Calculated properties

| formula | space group | system | functional | formation energy [eV per atom] |
|---|---|---|---|---|
| CsMgPO$_{4}$ | Pnma, no. 62 | - | HSE06 | -2.6 |
| Cu$_{3}$SCl$_{2}$ | Imm2, no. 44 | - | r²SCAN | -0.5 |
| ScZr2Te2 | I4/mmm | - | r2SCAN+rVV10 | -0.8 |
| Zn15Ni13Co2O30(OH)2 | Cm | - | r2SCAN+U | -1.4 |
| Sr$_{8}$O$_{7}$(O$_{2}$) | R$\bar{3}$m, no. 166 | - | r²SCAN | -2.7 |
| Mg6Se5S | C2/m | - | HSE06 | -1.4 |
| La2Pd4Ga3 | Cmce | - | r²SCAN | -0.8 |
| Ru$_{3}$GaGe$_{2}$ | P2$_{1}$2$_{1}$2$_{1}$, no. 19 | - | r²SCAN | -0.3 |
| Zr$_{2}$O$_{3}$Te | P2$_{1}$/c, no. 14 | - | r2SCAN+rVV10 | -3.1 |
| Zr$_{20}$PbBiSb$_{12}$N$_{2}$ | P31m, no. 157 | - | r²SCAN | -0.8 |
| HfTa$_{2}$N | P4/nmm, no. 129 | - | r²SCAN | -0.9 |
| ZnBe$_{2}$S$_{3}$ | Cmc2$_{1}$, no. 36 | - | r²SCAN | -1.1 |
| Li3Cu(C6H4O3N)4·4H2O | P1 | - | r2SCAN+D4 | -0.5 |
| Ta$_{12}$Ge$_{2}$C$_{11}$ | P$\bar{3}$m1, no. 164 | - | r²SCAN | -0.6 |
| (NH$_{4}$)$_{3}$RbSn$_{4}$Cl$_{12}$ | P1, no. 1 | - | r2SCAN+rVV10 | -1.0 |
| ScInO$_{3}$ | Ibca, no. 73 | - | r²SCAN | -2.8 |
| Sr7Ga2Sn23O32 | P1 | - | HSE06 | -1.6 |
| Fe7Ge4 | R-3m | - | r²SCAN | 0.0 |
| KPtSe$_{2}$ | I4/mmm, no. 139 | - | r2SCAN+rVV10 | -0.3 |
| Ag$_{2}$Al$_{2}$HTe$_{4}$ | I222, no. 23 | NM calculation | r2SCAN+rVV10 | -0.2 |
| NiAlO(AsO$_{4}$) | Pnma, no. 62 | - | r2SCAN+U | -2.0 |
| GdAg$_{15}$Al$_{7}$[BO$_{3}$(OH)](BO$_{4}$)$_{7}$ | P1, no. 1 | - | r²SCAN | -1.9 |
| Er3O4I | P4/mmm | - | r²SCAN | -3.5 |
| ThMg$_{26}$B$_{54}$ | P6/mmm, no. 191 | - | r²SCAN | -0.2 |